{"compound": "gas-phase dissociation SiCpMe⁺ → SiMe + Cp⁺", "method": "ωB97M-V//ωB97X-D3(BJ)", "remark": "not checked against measurements", "dissociation energy at 0 K [eV]": 4.26}
{"compound": "YCl2⁺ → Cl⁺ + YCl in the gas phase", "method": "ωB97M-V//ωB97X-D3(BJ)", "remark": "not checked against measurements", "dissociation energy at 0 K [eV]": 11.29}
{"compound": "gas-phase bond cleavage in SiCl2I⁻ yielding SiClI + Cl⁻", "method": "ωB97M-V//ωB97X-D3(BJ)", "remark": "not checked against measurements", "dissociation energy at 0 K [eV]": 2.38}
{"compound": "the gas-phase dissociation GaBr3(NCMe)⁺ → GaBr3⁺ + MeCN", "system": "NCMe: acetonitrile", "method": "ωB97M-V//ωB97X-D3(BJ)", "remark": "not checked against measurements", "dissociation energy at 0 K [eV]": 2.05}
{"compound": "gas-phase dissociation SbH2(NHMe)⁻ → SbH2 + NHMe⁻", "method": "ωB97M-V//ωB97X-D3(BJ)", "remark": "not checked against measurements; the ion is at best metastable", "dissociation energy at 0 K [eV]": 1.54}
{"compound": "the gas-phase dissociation IrCp(C2H4)2⁻ → Ir(C2H4)2⁻ + Cp", "method": "ωB97M-V//ωB97X-D3(BJ)", "remark": "not checked against measurements; the ion is at best metastable", "dissociation energy at 0 K [eV]": 2.46}
{"compound": "gas-phase dissociation SnMe3(NC4H8)⁻ → SnMe3 + NC4H8⁻", "system": "ligand: pyrrolidino", "method": "ωB97M-V//ωB97X-D3(BJ)", "remark": "not checked against measurements; the ion is at best metastable", "dissociation energy at 0 K [eV]": 1.71}
{"compound": "gas-phase dissociation hmds⁺ (rearranged) → (CH3)2SiNSi(CH3)3⁺ + CH3", "system": "parent molecule: bis(trimethylsilyl)aminyl radical", "method": "ωB97M-V//ωB97X-D3(BJ)", "remark": "not checked against measurements", "dissociation energy at 0 K [eV]": 3.80}
{"compound": "rearranged SnO(OH)⁺ → Sn(OH)⁺ + O (gas phase)", "method": "ωB97M-V//ωB97X-D3(BJ)", "remark": "not checked against measurements", "dissociation energy at 0 K [eV]": 1.48}
{"compound": "gas-phase dissociation GeEt3⁺ → GeEt2 + C2H5⁺", "method": "ωB97M-V//ωB97X-D3(BJ)", "remark": "not checked against measurements", "dissociation energy at 0 K [eV]": 3.85}
{"compound": "the gas-phase dissociation Ga(NH2)2⁻ → Ga(NH2) + NH2⁻", "method": "ωB97M-V//ωB97X-D3(BJ)", "remark": "not checked against measurements", "dissociation energy at 0 K [eV]": 2.36}
{"compound": "gas-phase dissociation AlCl2(OMe)⁻ → AlCl2 + OCH3⁻", "method": "ωB97M-V//ωB97X-D3(BJ)", "remark": "not checked against measurements", "dissociation energy at 0 K [eV]": 4.18}
{"compound": "gas-phase fragmentation [Pd(OAc)]⁺ → Pd⁺ + OAc", "method": "ωB97M-V//ωB97X-D3(BJ)", "remark": "not checked against measurements", "dissociation energy at 0 K [eV]": 2.47}
{"compound": "gas-phase bond cleavage in RuBr2(CO)2⁻ yielding RuBr(CO)2 + Br⁻", "method": "ωB97M-V//ωB97X-D3(BJ)", "remark": "not checked against measurements", "dissociation energy at 0 K [eV]": 2.34}
{"compound": "gas-phase bond cleavage in CFClI⁻ yielding CFI + Cl⁻", "method": "ωB97M-V//ωB97X-D3(BJ)", "remark": "not checked against measurements", "dissociation energy at 0 K [eV]": 1.44}
{"compound": "reaction TaCl3(NH2)⁺(g) → TaCl3(g) + NH2⁺(g)", "method": "ωB97M-V//ωB97X-D3(BJ)", "remark": "not checked against measurements; a ground state's spin is unsure; spin-contaminated", "dissociation energy at 0 K [eV]": 8.32}
{"compound": "gas-phase bond cleavage in AsFBr2⁻ yielding AsFBr + Br⁻", "method": "ωB97M-V//ωB97X-D3(BJ)", "remark": "not checked against measurements", "dissociation energy at 0 K [eV]": 1.21}
{"compound": "gas-phase dissociation HfCl4(NCMe)⁺ → HfCl4⁺ + MeCN", "system": "NCMe: acetonitrile", "method": "ωB97M-V//ωB97X-D3(BJ)", "remark": "not checked against measurements", "dissociation energy at 0 K [eV]": 2.51}
{"compound": "gas-phase dissociation TeCl(NHMe)⁺ → TeCl + NHMe⁺ (rearranged)", "method": "ωB97M-V//ωB97X-D3(BJ)", "remark": "not checked against measurements", "dissociation energy at 0 K [eV]": -0.05}
{"compound": "AsH2⁺ + Br dissociation pathway of isolated AsH2Br⁺", "method": "ωB97M-V//ωB97X-D3(BJ)", "remark": "not checked against measurements", "dissociation energy at 0 K [eV]": 2.19}
{"compound": "gas-phase dissociation Ni(EtCp)H⁻ → NiH + EtCp⁻", "method": "ωB97M-V//ωB97X-D3(BJ)", "remark": "not checked against measurements; the double hybrid and the other functionals disagree", "dissociation energy at 0 K [eV]": 2.25}
{"compound": "SiCl(NH2)⁻ + NH2 dissociation channel of gas-phase SiCl(NH2)2⁻", "method": "ωB97M-V//ωB97X-D3(BJ)", "remark": "not checked against measurements", "dissociation energy at 0 K [eV]": 3.97}
{"compound": "CoF(CO)2⁺ → F⁺ + Co(CO)2 in the gas phase", "method": "ωB97M-V//ωB97X-D3(BJ)", "remark": "not checked against measurements; the double hybrid and the other functionals disagree", "dissociation energy at 0 K [eV]": 13.84}
{"compound": "the gas-phase dissociation BH(NMe2)⁺ → BH + NMe2⁺", "method": "ωB97M-V//ωB97X-D3(BJ)", "remark": "not checked against measurements; a ground state's spin is unsure; the ion is taken intact, though it has a lower isomer", "dissociation energy at 0 K [eV]": 7.15}
{"compound": "gas-phase dissociation AlMe2(dmae)⁺ → AlMe2⁺ + dmae", "system": "dmae: 2-dimethylaminoethoxo", "method": "ωB97M-V//ωB97X-D3(BJ)", "remark": "not checked against measurements", "dissociation energy at 0 K [eV]": 3.92}
{"compound": "the gas-phase dissociation C3F8⁺ → C2F5 + CF3⁺", "system": "parent molecule: octafluoropropane", "method": "ωB97M-V//ωB97X-D3(BJ)", "remark": "not checked against measurements", "dissociation energy at 0 K [eV]": 0.73}
{"compound": "gas-phase dissociation TeH(OSiMe3)⁺ → Te(OSiMe3)⁺ + H", "method": "ωB97M-V//ωB97X-D3(BJ)", "remark": "not checked against measurements", "dissociation energy at 0 K [eV]": 2.49}
{"compound": "gas-phase dissociation SiH2(NMe2)⁻ → SiH2⁻ + NMe2", "method": "ωB97M-V//ωB97X-D3(BJ)", "remark": "not checked against measurements", "dissociation energy at 0 K [eV]": 3.05}
{"compound": "bond cleavage in gaseous LaFCl2⁻ yielding LaFCl⁻ and a neutral Cl atom", "method": "ωB97M-V//ωB97X-D3(BJ)", "remark": "not checked against measurements", "dissociation energy at 0 K [eV]": 5.39}
{"compound": "gas-phase dissociation InH(OtBu)⁺ → InH⁺ + OtBu", "method": "ωB97M-V//ωB97X-D3(BJ)", "remark": "not checked against measurements", "dissociation energy at 0 K [eV]": 3.27}
{"compound": "gas-phase bond cleavage in ZrCl4(OH2)⁻ yielding ZrCl3(OH2) + Cl⁻", "method": "ωB97M-V//ωB97X-D3(BJ)", "remark": "not checked against measurements", "dissociation energy at 0 K [eV]": 2.66}
{"compound": "the gas-phase dissociation VOCl2⁺ → VOCl⁺ + Cl", "method": "ωB97M-V//ωB97X-D3(BJ)", "remark": "not checked against measurements; unsure, as CCSD(T) disagrees", "dissociation energy at 0 K [eV]": 2.69}